Calculated properties

MgZrPd2 (Fm-3m) by DFT-HSE06 => bulk modulus 129 GPa
C10H8N2Se2 (P21/c), at the lattice parameters of C10H8N2S2 by HSE06+D3(BJ) => calculated band gap 3.13 eV
Al5PAs4 (R-3m), +3.6% [0001] uniaxial strain by DFT-r2SCAN => volume 18.1 Å³ per atom
BaSiH6 (Fm-3m) by DFT-r2SCAN => mean electron mass 0.43 electron masses
Cd2Al (Immm) by WC => volume 19.5 Å³ per atom
manganese fluorotitanate (P-1), biaxially strained by -1% in the (010) plane by DFT-HSE06 (remark: doubtful) => hole mass (harmonic mean over directions) 1.787 m_e
B6NP5 (Pmm2), biaxially strained by -1.5% in the (001) plane by DFT-PBEsol => volume 10.3 Å³ per atom
cadmium germanium diarsenide (P-4m2) by MN12-SX => calculated band gap 0.00 eV [observed: CdGeAs2 (I-42d): band gap = 0.53 eV]
Cs2NaBi (P63/mmc) by DFT (LDA) => elastic constant C44 8.92 GPa, Poisson's ratio (Hill average) 0.268, longitudinal speed of sound in a polycrystal 2.392 km/s, transverse speed of sound in a polycrystal 1.347 km/s, elastic Debye temperature 128.1 K
YAB (YAl3B4O12) (R32), at 4 GPa by DFT-HSE06 => mean electron mass 2.00 electron masses
YZnAl (P63/mmc), -3.6% biaxial strain in the (0001) plane, other dimensions held by DFT-PBEsol => energy relative to the unstrained cell 39.21 meV/atom, mean in-plane stress, positive in tension -9.187 GPa
Zr4SnC2Se (P-6m2), biaxially strained by -2.25% in the (0001) plane by HSE03 => density of states within about 0.2 eV of the Fermi level 0.307 states/eV per atom
VIr3 (Pm-3m), at 2 GPa by PBEsol+DMFT => calculated band gap 0.00 eV
K2BaMnV2O8 (P-3m1), +1% biaxial strain in the (11-20) plane by DFT-HSE06 => calculated band gap 3.88 eV
HfTa3Nb4 (Cmmm) by DFT-PBEsol => density of states within about 0.4 eV of the Fermi level 1.444 states/eV per atom, energy relative to the P4/mmm order -2.222 meV/atom
NiGa2P3 (Cm) by DFT-r2SCAN => energy of formation -0.29 eV per atom
Y2Pd3ZnSi4 (P-4m2), biaxially strained by -1% in the (001) plane by DFT-HSE06 => density of states within about 0.2 eV of the Fermi level 0.259 states/eV per atom, mean in-plane stress, positive in tension -0.662 GPa
ZnCN2 (R-3m) by HSE06+BSE => binding energy of the lowest direct exciton 0.451 eV, refractive index at 589 nm with excitons 2.225
IrRh3Al12 (Imm2) by SevenNet-0 (machine-learned potential) => energy of formation -0.66 eV per atom
NaMgAsI6 (P312) by SevenNet-l3i5+D3(BJ) (machine-learned potential) => energy of formation -0.98 eV per atom
Ti4HfSiN2 (P-6m2) by DFT-r2SCAN => volume 13.5 Å³ per atom
HfTi2Ga4 (Immm), at 4 GPa by DFT-r2SCAN => density of states within about 0.2 eV of the Fermi level 0.423 states/eV per atom
Sc2STe2 (R-3m), biaxially strained by +1.6% in the (0001) plane, cell otherwise fixed by rev-vdW-DF2 => density of states within about 0.2 eV of the Fermi level 0.137 states/eV per atom, energy relative to the unstrained cell 3.375 meV/atom, mean in-plane stress, positive in tension 1.461 GPa
ScPt2Ag (P4/mmm) by HSE12s => calculated band gap 0.00 eV
CrOBrCl3 (P1), at the lattice parameters of MoOBrCl3 by DFT-HSE06 => largest spin moment on one atom 1.408 μB
In4AlP3Sb2 (Imm2), at the lattice parameters of In4AlAs3Sb2 by DFT-r2SCAN => mean distance to the nearest neighbour 2.657 Å, mean distance from the P site to its 4 nearest neighbours 2.619 Å
CaTiBr5 (C2/c) by vdW-DF2 (remark: doubtful) => mean electron mass 2.67 electron masses
NbMo7 (P4/mmm), applied [100]–[001] shear of +3.6% by DFT-r2SCAN => density of states within about 0.2 eV of the Fermi level 0.508 states/eV per atom, energy relative to the unstrained cell 6.695 meV/atom, shear stress 3.772 GPa
TiNbO4 (C2/m) by DFT (LDA) (remark: doubtful: the average over energy may be far from the value at the Fermi level itself, and can even change the other way) => density of states within about 0.4 eV of the Fermi level 0.520 states/eV per atom
TiZr3S6Se2 (R-3m) by vdW-DF2 => energy of formation -1.59 eV per atom
Sn3SSe2Te3 (P3m1), on the lattice of Pt3SSe2Te3 by DFT-HSE06 (remark: doubtful) => density of states within about 0.2 eV of the Fermi level 0.228 states/eV per atom
Mo4ZrN4 (I4/m) by DFT-PBEsol => density of states within about 0.2 eV of the Fermi level 0.454 states/eV per atom